{"formula": "amorphous InGaZnO4 of low density (5.53 g/cm³)", "case": "O atom (bonded to 1 In, 1 Ga and 1 Zn; 3.64 Å from the defect) at an O vacancy (charge 0; the missing O was bonded to 3 In; nearest metals In at 1.8 Å, In at 2.3 Å, In at 2.3 Å, Ga at 3.6 Å and Zn at 3.6 Å)", "xc": "r2SCAN", "remark": "such values missed their lab check; a learned potential made the glass", "quadrupole coupling C_Q of ¹⁷O [MHz]": -4.27, "field-gradient asymmetry η": 0.75}